First-principles data

Calculations on an O atom (neighbours Zn at 1.97 Å (which has 4 O), Zn at 2.03 Å (4 O), Zn at 2.04 Å (4 O), Zn at 2.14 Å (4 O); H at 2.28 Å; 2.28 Å from the defect) with the most spin in its sphere at interstitial H (charge 0; as H on metal; nearest metals Zn at 1.7 Å, Zn at 1.8 Å, Zn at 1.9 Å, Zn at 2.8 Å and Zn at 3.5 Å) in amorphous oxide of Ga and Zn in the atomic ratio 1:2 with HSE06 on r2SCAN geometries (remark: a learned potential made the glass; the structure isn't a minimum in HSE06; this form is never the stable one in HSE06) yield a one-third of the trace of the ¹⁷O hyperfine tensor of -55.0 MHz, a ¹⁷O HFC tensor principal value of least magnitude of -14.0 MHz, a principal ¹⁷O HFCC (middle in magnitude) of -15.0 MHz and a ¹⁷O hyperfine tensor eigenvalue of greatest magnitude of -137 MHz.
Calculations on an O atom (neighbours Ga at 1.80 Å (which has 4 O), Ga at 2.08 Å (5 O), In at 2.14 Å (4 O); 3.62 Å from the defect) at an O vacancy holding one H (charge 0; as H on metal; the missing O was bonded to 2 In and 1 Ga; nearest metals Ga at 1.8 Å, In at 2.3 Å, In at 2.6 Å, In at 3.7 Å and In at 3.7 Å) in amorphous oxide of In and Ga in the atomic ratio 1:1 with HSE06 on r2SCAN geometries (remark: not checked against measurements; a learned potential made the glass; it may ionize in a larger cell; this form is never the stable one in HSE06) yield a one-third of the trace of the ¹⁷O hyperfine tensor of -99.0 MHz, a ¹⁷O HFC tensor principal value of least magnitude of -84.0 MHz, a principal ¹⁷O HFCC (middle in magnitude) of -84.0 MHz and a ¹⁷O hyperfine tensor eigenvalue of greatest magnitude of -128 MHz.
Calculations on an O atom (neighbours Ga at 1.95 Å (which has 3 O), Ga at 1.96 Å (4 O), In at 2.20 Å (5 O), Zn at 2.20 Å (5 O); 2.54 Å from the defect) at an O vacancy (charge +1; the missing O was bonded to 1 In, 2 Ga and 1 Zn; nearest metals Ga at 1.7 Å, Zn at 2.0 Å, Ga at 2.3 Å, In at 2.4 Å and Ga at 3.5 Å) in amorphous multicomponent oxide with In, Ga and Zn cations in a mole ratio of 1:4:1 with HSE06 on r2SCAN geometries (remark: not checked against measurements; a learned potential made the glass; this form is never the stable one in HSE06) yield a one-third of the trace of the ¹⁷O hyperfine tensor of -55.1 MHz, a ¹⁷O HFC tensor principal value of least magnitude of -43.4 MHz, a principal ¹⁷O HFCC (middle in magnitude) of -43.7 MHz and a ¹⁷O hyperfine tensor eigenvalue of greatest magnitude of -78.2 MHz.
Calculations on an O atom (neighbours Zn at 2.05 Å (which has 4 O), In at 2.06 Å (5 O), In at 2.10 Å (4 O), Zn at 2.16 Å (5 O); 3.43 Å from the defect) at an O vacancy holding one H (charge 0; as H on metal; the missing O was bonded to 2 In and 1 Ga; nearest metals In at 1.9 Å, Ga at 2.0 Å, In at 2.2 Å, Zn at 3.9 Å and Zn at 3.9 Å) in low-density non-crystalline InGaZnO4 (mass density 5.53 g/cm³) with LAK on r2SCAN geometries (remark: not checked against measurements; a learned potential made the glass; this form is never the stable one in HSE06) yield a one-third of the trace of the ¹⁷O hyperfine tensor of -47.1 MHz, a ¹⁷O HFC tensor principal value of least magnitude of -35.7 MHz, a principal ¹⁷O HFCC (middle in magnitude) of -36.2 MHz and a ¹⁷O hyperfine tensor eigenvalue of greatest magnitude of -69.5 MHz.
Calculations on an O atom (neighbours Ga at 1.89 Å (which has 4 O), Zn at 2.07 Å (5 O), In at 2.21 Å (6 O), In at 2.34 Å (4 O); 3.55 Å from the defect) at an O vacancy holding one H (charge 0; as H on metal; the missing O was bonded to 1 In and 3 Zn; nearest metals Zn at 1.7 Å, In at 1.9 Å, Zn at 2.1 Å, Zn at 2.6 Å and Zn at 3.5 Å) in amorphous multicomponent oxide with In, Ga and Zn cations in a mole ratio of 1:1:2 with r²SCAN (remark: not checked against measurements; a learned potential made the glass; it may ionize in a larger cell; this form is never the stable one in HSE06) yield a one-third of the trace of the ¹⁷O hyperfine tensor of -81.0 MHz, a ¹⁷O HFC tensor principal value of least magnitude of -71.0 MHz, a principal ¹⁷O HFCC (middle in magnitude) of -71.0 MHz and a ¹⁷O hyperfine tensor eigenvalue of greatest magnitude of -100 MHz.
Calculations on an O atom (neighbours Ga at 1.83 Å (which has 4 O), Zn at 1.96 Å (5 O), In at 2.07 Å (6 O); 2.33 Å from the defect) at an O vacancy (charge +1; the missing O was bonded to 2 Ga and 1 Zn; nearest metals Ga at 1.5 Å, Ga at 1.6 Å, Zn at 3.0 Å, Zn at 3.1 Å and Zn at 3.5 Å) in amorphous multicomponent oxide with In, Ga and Zn cations in a mole ratio of 1:3:6 with r²SCAN (remark: not checked against measurements; a learned potential made the glass; this form is never the stable one in HSE06) yield a one-third of the trace of the ¹⁷O hyperfine tensor of -48.8 MHz, a ¹⁷O HFC tensor principal value of least magnitude of -38.5 MHz, a principal ¹⁷O HFCC (middle in magnitude) of -38.8 MHz and a ¹⁷O hyperfine tensor eigenvalue of greatest magnitude of -69.2 MHz.
Calculations on an O atom (neighbours Ga at 1.87 Å (which has 3 O), Ga at 1.88 Å (4 O), Ga at 1.89 Å (4 O); 3.4 Å from the defect) at an O vacancy holding one H (charge 0; as H on metal; the missing O was bonded to 3 Ga; nearest metals Ga at 1.7 Å, Ga at 1.9 Å, Ga at 2.5 Å, Ga at 3.3 Å and Ga at 3.3 Å) in amorphous form of Ga2O3 with LAK on r2SCAN geometries (remark: not checked against measurements; a learned potential made the glass; this form is never the stable one in HSE06) yield a one-third of the trace of the ¹⁷O hyperfine tensor of -85.0 MHz, a ¹⁷O HFC tensor principal value of least magnitude of -74.0 MHz, a principal ¹⁷O HFCC (middle in magnitude) of -74.0 MHz and a ¹⁷O hyperfine tensor eigenvalue of greatest magnitude of -106 MHz.
Calculations on an O atom (neighbours Ga at 1.89 Å (which has 4 O), Ga at 1.91 Å (4 O), Zn at 1.99 Å (3 O), Zn at 2.18 Å (4 O); 3.34 Å from the defect) at an O vacancy (charge +1; the missing O was bonded to 2 Ga and 1 Zn; nearest metals Zn at 1.9 Å, Ga at 2.1 Å, Ga at 2.3 Å, Ga at 3.2 Å and Zn at 3.2 Å) in amorphous oxide of Ga and Zn in the atomic ratio 1:1 with HSE06 on r2SCAN geometries (remark: not checked against measurements; a learned potential made the glass; it may ionize in a larger cell; this form is never the stable one in HSE06) yield a one-third of the trace of the ¹⁷O hyperfine tensor of -97.0 MHz, a ¹⁷O HFC tensor principal value of least magnitude of -90.0 MHz, a principal ¹⁷O HFCC (middle in magnitude) of -90.0 MHz and a ¹⁷O hyperfine tensor eigenvalue of greatest magnitude of -109 MHz.
Calculations on an O atom (neighbours Ga at 1.90 Å (which has 3 O), In at 2.19 Å (6 O), In at 2.20 Å (6 O), Zn at 2.42 Å (6 O); 3.03 Å from the defect) at an O vacancy (charge +1; the missing O was bonded to 3 In and 1 Ga; nearest metals Ga at 1.8 Å, In at 2.4 Å, In at 2.4 Å, In at 2.5 Å and Ga at 3.6 Å) in amorphous In-Ga-Zn oxide (In:Ga:Zn = 2:1:2) with LAK on r2SCAN geometries (remark: not checked against measurements; a learned potential made the glass; this form is never the stable one in HSE06) yield a one-third of the trace of the ¹⁷O hyperfine tensor of -37.1 MHz, a ¹⁷O HFC tensor principal value of least magnitude of -27.0 MHz, a principal ¹⁷O HFCC (middle in magnitude) of -27.3 MHz and a ¹⁷O hyperfine tensor eigenvalue of greatest magnitude of -57.1 MHz.
With LAK on r2SCAN geometries, we obtain for an O atom (neighbours Ga at 2.06 Å (which has 4 O), In at 2.09 Å (4 O), In at 2.20 Å (6 O), In at 2.63 Å (6 O); 2.82 Å from the defect) at an O vacancy (charge +1; the missing O was bonded to 3 In and 1 Ga; nearest metals Ga at 1.7 Å, In at 1.9 Å, In at 2.4 Å, In at 3.2 Å and Ga at 3.4 Å) in amorphous oxide of In and Ga in the atomic ratio 3:1 (remark: not checked against measurements; a learned potential made the glass; it may ionize in a larger cell; this form is never the stable one in HSE06) a one-third of the trace of the ¹⁷O hyperfine tensor of -128 MHz, a ¹⁷O HFC tensor principal value of least magnitude of -116 MHz, a principal ¹⁷O HFCC (middle in magnitude) of -116 MHz and a ¹⁷O hyperfine tensor eigenvalue of greatest magnitude of -153 MHz.
Calculations on an O atom (neighbours Zn at 2.02 Å (which has 5 O), In at 2.15 Å (6 O), In at 2.22 Å (6 O), In at 2.22 Å (6 O); 2.43 Å from the defect) at interstitial H (charge 0; as H on metal; nearest metals Zn at 1.7 Å, In at 2.7 Å, In at 2.9 Å, Zn at 2.9 Å and In at 3.5 Å) in amorphous multicomponent oxide with In, Ga and Zn cations in a mole ratio of 5:1:3 with r²SCAN (remark: a learned potential made the glass; the structure isn't a minimum in HSE06; this form is never the stable one in HSE06) yield a one-third of the trace of the ¹⁷O hyperfine tensor of -44.1 MHz, a ¹⁷O HFC tensor principal value of least magnitude of -25.3 MHz, a principal ¹⁷O HFCC (middle in magnitude) of -25.6 MHz and a ¹⁷O hyperfine tensor eigenvalue of greatest magnitude of -81.4 MHz.
With HSE06 on r2SCAN geometries, we obtain for an O atom (neighbours Zn at 1.90 Å (which has 4 O), Ga at 1.91 Å (4 O), Ga at 1.93 Å (4 O); 1.77 Å from the defect) at an O vacancy (charge +1; the missing O was bonded to 2 Ga and 1 Zn; nearest metals Ga at 1.7 Å, Ga at 1.7 Å, Zn at 2.6 Å, Ga at 3.3 Å and Zn at 3.5 Å) in amorphous multicomponent oxide with In, Ga and Zn cations in a mole ratio of 1:3:2 (remark: not checked against measurements; a learned potential made the glass; this form is never the stable one in HSE06) a one-third of the trace of the ¹⁷O hyperfine tensor of -88.0 MHz, a ¹⁷O HFC tensor principal value of least magnitude of -77.0 MHz, a principal ¹⁷O HFCC (middle in magnitude) of -78.0 MHz and a ¹⁷O hyperfine tensor eigenvalue of greatest magnitude of -109 MHz.